Calculated properties

1. alpha-Al2O3 (R-3c), oxygen–oxygen complex (O_i–O_i), charge +1, spin 1/2, about C1 symmetry, nucleus: Al with 5 O at 1.77 to 2.11 Å, 2.48 Å from the atom with the most spin: HSE06 (remark: the sign means little, as η is near 1) aluminum-27 nuclear quadrupole coupling eQV_zz/h -7.48 MHz, electric field gradient asymmetry parameter 0.94
2. AlN, silicon dopant on a nitrogen site, charge +2, spin 3/2, about C3v symmetry, nucleus: Al with 3 N at 1.84 Å and 1 Si at 2.39 Å, 2.39 Å from the atom with the most spin, mean of 3 alike: r2SCAN on HSE06 geometries aluminum-27 nuclear quadrupole coupling eQV_zz/h 15.1 MHz, net spin within the atom's Voronoi cell 0.155 electrons